Calculated properties

| compound | case | functional | remark | transition level above valence band of amorphous InGaZnO4 (+5/+4) [eV] |
|---|---|---|---|---|
| an O vacancy with added N near the interface of amorphous SiO2 on amorphous InGaZnO4 | 5.6 Å into the amorphous SiO2 from interface 1 | HISS | one site in one model; a metastable level in HSE06; the passivant doesn't stay bonded at the defect; includes a wider rearrangement of the stack; an unsure charge correction; its depth differs with its charge; the same calculation in HSE06 missed its lab check | 0.70 |